DFT results

formula  space group  case  theory  remark  work function [eV]
InSnBi  P3m1  (11-20) surface, 5.1 Å film  PBEsol  -  3.85
PtAuAg2  Pmm2  (110) surface, 6.9 Å film  r2SCAN  doubtful: the k-mesh, or the interpolation on it, may be too coarse  4.91
(100) Ge9C surface  Imm2  5.8 Å slab  WC  -  4.62
(100) ScPd2In7 surface  I4/mmm  4.5 Å slab  r2SCAN  -  4.27